Calculated properties

With r²SCAN, we obtain for ordered Ta0.5Nb0.5Ge0.5Si1.5 (P4mm) a bulk modulus B of 177 GPa. With r²SCAN, we obtain for ordered Mg0.25Hg0.5Zn0.25Se (I-42m) a bulk modulus B of 53 GPa. Calculations on ScZrSe2 (P-6m2) with GGA-PBEsol yield a bulk modulus B of 108 GPa. With r²SCAN+rVV10, we obtain for Cs2Cd5SnSe8 (Cc) a bulk modulus B of 31 GPa. Calculations on GeSiAs (R-3m) with r²SCAN+D4 yield a bulk modulus B of 40 GPa. With r²SCAN, we obtain for AcNbO4 (I41/a) a bulk modulus B of 111 GPa. With r²SCAN, we obtain for ScSe2Te2Y (P21/c) a bulk modulus B of 38 GPa. With r²SCAN+rVV10, we obtain for As3LiSi3 (Pbam) a bulk modulus B of 38 GPa. With r²SCAN, we obtain for Co3Mn (P4/mmm) a bulk modulus B of 175 GPa. With r²SCAN+rVV10, we obtain for tungsten(IV) oxide (Pbcn) a bulk modulus B of 293 GPa. Calculations on FO4Tm3 (R-3m) with r²SCAN yield a bulk modulus B of 163 GPa. With r²SCAN, we obtain for Fe2S3Zn (Cmc21) a bulk modulus B of 70 GPa. With r²SCAN+U, we obtain for ilmenite-type MnO3Zn a bulk modulus B of 192 GPa. Calculations on BiSc2Se (R-3m) with r²SCAN yield a bulk modulus B of 73 GPa. Calculations on ThMgAsN (P4/nmm) with r²SCAN yield a bulk modulus B of 77 GPa. With r²SCAN, we obtain for Ag6Al4BaGe2O12 (C2/m) a bulk modulus B of 132 GPa. With r²SCAN, we obtain for SiC7 (P-43m) a bulk modulus B of 348 GPa. Calculations on ordered Cd0.5Zn0.5O (P3m1) with r²SCAN yield a bulk modulus B of 131 GPa. Calculations on calcium monoselenide (P63/mmc) with r²SCAN yield a bulk modulus B of 51 GPa. When CaSe (NaCl type, Fm-3m) is measured, the bulk modulus is 49 GPa (mean cation polyhedral modulus, equals crystal's by symmetry). With r²SCAN, we obtain for LiSrCu2Sb2 (P-3m1) a bulk modulus B of 57 GPa. With r²SCAN, we obtain for dialuminum trisulfide (Cc) a bulk modulus B of 36 GPa. With r²SCAN+U, we obtain for samarium(III) molybdate (Pba2) a bulk modulus B of 42 GPa. Calculations on Ca3CoHf5O28Ti6Y (P1) with r²SCAN+rVV10 yield a bulk modulus B of 195 GPa. With r²SCAN, we obtain for beryllium diphosphide (P21/c) a bulk modulus B of 87 GPa.